With DFT-r2SCAN, we obtain for Mg on Si's site next to interstitial H in alpha-quartz SiO2 (P3221) (net spin 1 μB at charge +2 and 0 μB at charge +1) (remark: it has rearranged away from the named sites; the same atoms are lower as another defect; one charge would lose its carrier to a band; such values missed their lab check) an effective phonon energy (charge +2, along the +2/+1 configuration coordinate) of 30 meV, a relaxation energy (charge +1, from the geometry of charge +2) of 1.34 eV, a Huang Rhys factor (charge +1, from the geometry of charge +2) of 28, an effective phonon energy (charge +1, along the +2/+1 configuration coordinate) of 40 meV and an emission width at 0 K (electron capture at charge +2) of 0.69 eV.

With HSE06 on r2SCAN geometries, we obtain for a Zn atom (bonded to 4 O; 2.57 Å from the defect) at interstitial H (charge -1; as a hydroxyl; nearest metals Ga at 2.4 Å, In at 2.5 Å, Zn at 2.6 Å, In at 2.6 Å and Ga at 3.5 Å) in amorphous InGaZnO4 quenched at 3 K/ps (remark: such values missed their lab check; a learned potential made the glass; metals trap two of the electrons, and in HSE06 such forms are almost never as stable as charge +1; includes a lasting rearrangement of the glass) a quadrupole coupling C_Q of ⁶⁷Zn of 23.8 MHz.

With r2SCAN+rVV10, we obtain for a free-standing (001) slab of antipolar orthorhombic (Pbca) HfO2 with 6 cation layers (indexed in a 10.0 × 5.2 × 5.0 Å basis, double-sided H2O adsorption, 5 per side per 52 Å² cell) (remark: not checked against measurements) an effective coordination number in cation layer 1 (counted from the surface, mean of both faces) of 6.7, an effective coordination number in cation layer 2 (counted from the surface, mean of both faces) of 6.8 and an effective coordination number in cation layer 3 (counted from the surface, mean of both faces) of 6.9.

Calculations on an ordered monolayer of the carboxylic acid C5H10O2 (R-COOH → RCOO* + ½ H2, R = butyl) on bare Ru(0001) (3.97 molecules per nm², 1 per cell) with rev-vdW-DF2 (remark: this kind of calculation missed its lab check; such tilts were far too large) yield a tilt of the tails from the surface normal of 54 degrees.

With r2SCAN on r2SCAN+rVV10 geometries, we obtain for an F atom (in HF, which has no bond to the surface; bonded to H; donating an H bond to F) of reacted XeF2 (split into Xe (with no bond to the surface), F (on Si) and HF (with H from the slab, with no bond to the surface)) on fully H-covered Si(111) (one terminal H per top Si) (coverage 0.87 × 10¹⁴ cm⁻²) (remark: other products may be lower) a Bader charge of F (ground state) of -0.82 e, a Bader charge of F (with the core hole, counting its charge) of -0.02 e and an adsorbate's gain of Bader electrons with the core hole (which overstates the charge transfer) of 0.09.